Simulation summary

bare W(110), reaction Mo(MeCp)(CO)2(NO) → O* + C8H7MoNO2* (Mo(MeCp)(CO)2(NO) = dicarbonyl(methylcyclopentadienyl)(nitrosyl)molybdenum) at a full inhibitor layer of aniline (bound by aniline → C6H6N* + ½ H2; 2.7 per nm²), less one molecule per cell,, 1.48 nm² cell, gas at 10 Pa; transition-state theory on rev-vdW-DF2//r2SCAN+rVV10 (remark: not checked against measurements; an upper limit; with estimated vibrations); log10 of the reaction probability at 250 °C 0.0
clean (0001) surface of ruthenium, reaction TiBr4 → TiBr3* + Br* at a full inhibitor layer of aniline (bound by aniline → C6H6N* + ½ H2; 1.9 per nm²), less one molecule per cell,, 1.57 nm² cell, gas at 10 Pa; transition-state theory on r2SCAN+rVV10 (remark: not checked against measurements; from a constrained structure, not a true saddle; with estimated vibrations); log10 of the reaction probability at 400 °C 0.0
bare amorphous HfO2, reaction MoO2Cl2 → MoO2Cl* + Cl* at a full inhibitor layer of aniline (bound by aniline → C6H6N* + H*; 1.7 per nm²), less one molecule per cell,, 1.19 nm² cell, gas at 10 Pa; transition-state theory on optB88-vdW//r2SCAN+rVV10 (remark: not checked against measurements; an upper limit; one patch of a glass that a learned potential made; the reference layer relaxed to a lower form; with estimated vibrations); log10 of the reaction probability at 400 °C 0.0
clean c-TaN(100), distorted, reaction Hf(NMe2)4 → C8H23HfN4* + H* (by C-H scission, on the surface's metal atoms; Hf(NMe2)4 = tetrakis(dimethylamido)hafnium) at a full inhibitor layer of ethanol (bound by EtOH → C2H5O* + ½ H2; 7.8 per nm²), less one molecule per cell,, 1.54 nm² cell, gas at 10 Pa; transition-state theory on r2SCAN+rVV10 (remark: not checked against measurements; the ideal slab's distortion is peculiar to this cell; with estimated vibrations); log10 of the reaction probability at 250 °C -29.7
TiN(100) (clean surface), reaction [C2H6N]* + WCl5 → Cl* + [C2H6N]WCl4* at a full inhibitor layer of bis(dimethylamino)dimethylsilane (bound by SiMe2(NMe2)2 → SiC4H12N* + C2H6N*; 1.1 per nm²), 1.78 nm² cell, gas at 10 Pa; transition-state theory on r2SCAN+rVV10 (remark: not checked against measurements; from a constrained structure, not a true saddle; no saddle was found; with estimated vibrations); log10 of the reaction probability at 400 °C 0.0
clean (111) surface of copper, reaction [C2H5S]* + Ru(EtCp)2 → EtCp* + [C2H5S]Ru(EtCp) (Ru(EtCp)2 = bis(ethylcyclopentadienyl)ruthenium) at a full inhibitor layer of ethanethiol (bound by EtSH → C2H5S* + ½ H2; 6.1 per nm²), 1.48 nm² cell, gas at 10 Pa; transition-state theory on rev-vdW-DF2//r2SCAN+rVV10 (remark: not checked against measurements; a higher saddle may lie on the way; a surface atom is drawn up, over an unknown barrier; an inhibitor lifts off the surface, over an unknown barrier; from a constrained structure, not a true saddle; with estimated vibrations); log10 of the reaction probability at 250 °C -38.1
amorphous SiO2 surface with an OH density of 4.1 nm⁻², reaction CoCp(CO)2 → Co(C5H5)(CO)* + CO (CoCp(CO)2 = dicarbonyl(cyclopentadienyl)cobalt) at a full inhibitor layer of (dimethylamino)trimethylsilane (bound by SiMe3(NMe2) + H* → SiC3H9* + C2H7N; 2.8 per nm²), less one molecule per cell,, 1.45 nm² cell, gas at 10 Pa; transition-state theory on ωB97M-V//r2SCAN+rVV10 (remark: not checked against measurements; its electronic state is in doubt; no saddle was found; one patch of a glass that a learned potential made; the products lie above the transition state; the slab has a lower form; with estimated vibrations); log10 of the reaction probability at 250 °C -12.9
amorphous Al2O3 surface with an OH density of 7.2 nm⁻², reaction O-H* + SiHCl3 → O-SiHCl2* + HCl, 1.11 nm² cell, gas at 10 Pa; transition-state theory on HSE06-D3(BJ)//r2SCAN+rVV10 (remark: r2SCAN+rVV10 missed its lab check on sticking probabilities; a lower path may exist; an adduct forms first, over the path's highest saddle; one patch of a glass that a learned potential made; other bonds change too; the slab has a lower form); log10 of the reaction probability at 250 °C -0.8
bare TiSi2(001) in the C54 phase, reaction MoO2Cl2 → MoO2Cl* + Cl* at a full inhibitor layer of butylphosphonic acid (bound by BuPO3H2 → PC4H10O3* + H*; 3.8 per nm²), less one molecule per cell,, 1.57 nm² cell, gas at 10 Pa; transition-state theory on r2SCAN+rVV10 (remark: not checked against measurements; from a constrained structure, not a true saddle; no saddle was found; the slab has a lower form; with estimated vibrations); log10 of the reaction probability at 400 °C 0.0
clean (110) surface of molybdenum, reaction MoO2Cl2 → MoO2Cl* + Cl* at a full inhibitor layer of (dimethylamino)dimethyl(3,3,3-trifluoropropyl)silane (bound by SiMe2(C2H4CF3)(NMe2) → SiC7H15NF3* + ½ H2; 2.0 per nm²), 1.54 nm² cell, gas at 10 Pa; transition-state theory on optB88-vdW//r2SCAN+rVV10 (remark: not checked against measurements; an upper limit; the inhibitors move aside, over an unknown barrier; with estimated vibrations); log10 of the reaction probability at 400 °C 0.0
amorphous Si3N4 with 4.3 NH2 and 4.3 NH per nm², reaction N-H* + Ru(dmpd)2 → N-Ru(dmpd)* + Hdmpd (Ru(dmpd)2 = bis(2,4-dimethylpentadienyl)ruthenium), 1.16 nm² cell, gas at 10 Pa; transition-state theory on rev-vdW-DF2//r2SCAN+rVV10 (remark: this method missed its lab check on sticking probabilities; its edge-sharing tetrahedra may be unusually reactive; one patch of a glass that a learned potential made; the slab has a lower form); log10 of the reaction probability at 250 °C -9.7
Si(110) surface with each topmost Si atom capped by one hydrogen atom, reaction Si-H* + Hf(NEtMe)4 → Si-Hf(NEtMe)3* + HNEtMe (Hf(NEtMe)4 = tetrakis(ethylmethylamido)hafnium), 1.25 nm² cell, gas at 10 Pa; transition-state theory on HSE06-D3(BJ)//r2SCAN+rVV10 (remark: r2SCAN+rVV10 missed its lab check on sticking probabilities; a higher saddle may lie on the way); log10 of the reaction probability at 250 °C -5.7
native-oxide model for ruthenium consisting of a disordered RuO2 layer on Ru(0001) with 3.8 OH per square nanometre, reaction [C4H9S]* + MoCl5 → Cl* + [C4H9S]MoCl4 at a full inhibitor layer of butanethiol (bound by BuSH + OH* → C4H9S* + H2O; 3.8 per nm²), less one molecule per cell,, 1.57 nm² cell, gas at 10 Pa; transition-state theory on optB88-vdW//r2SCAN+rVV10 (remark: not checked against measurements; from a constrained structure, not a true saddle; its electronic state is in doubt; one patch of a glass that a learned potential made; the reference layer relaxed to a lower form; with estimated vibrations); log10 of the reaction probability at 400 °C -1.7
amorphous MoO3 with an OH density of 4.1 nm⁻², as a model of native Mo oxide, reaction O-[C6H11]* + Hf(NMe2)4 → O-Hf(NMe2)3* + [C6H11]NMe2 (Hf(NMe2)4 = tetrakis(dimethylamido)hafnium) at a full inhibitor layer of 3-hexyne (bound by hexyne + H* → C6H11*; 2.7 per nm²), 1.46 nm² cell, gas at 10 Pa; transition-state theory on optB88-vdW//r2SCAN+rVV10 (remark: not checked against measurements; a higher saddle may lie on the way; a structure isn't fully relaxed; from a constrained structure, not a true saddle; its electronic state is in doubt; one patch of a glass that a learned potential made; other bonds change too; the true top may be higher; with estimated vibrations); log10 of the reaction probability at 250 °C 0.0
NiAl(110) (clean surface), reaction [C4H9S]* + MoCl5 → Cl* + [C4H9S]MoCl4 at a full inhibitor layer of butanethiol (bound by BuSH → C4H9S* + ½ H2; 6.5 per nm²), less one molecule per cell,, 0.92 nm² cell, gas at 10 Pa; transition-state theory on rev-vdW-DF2//r2SCAN+rVV10 (remark: not checked against measurements; a lower path may exist; each molecule is taken to wait as the bound ion; from a constrained structure, not a true saddle; the reference layer relaxed to a lower form; the top may be a constrained point on the way into the layer; with estimated vibrations); log10 of the reaction probability at 400 °C -9.9
model of the native oxide film on cobalt, wurtzite CoO(0001) with bridging OH at a surface density of 5.7 nm⁻², reaction MoO2Cl2 → MoO2Cl* + Cl* at a full inhibitor layer of aniline (bound by aniline + OH* → C6H6N* + H2O; 3.6 per nm²), less one molecule per cell,, 1.40 nm² cell, gas at 10 Pa; transition-state theory on HSE06-D3(BJ)//r2SCAN+rVV10 (remark: not checked against measurements; from a constrained structure, not a true saddle; the constraint may raise the top; with estimated vibrations); log10 of the reaction probability at 400 °C 0.0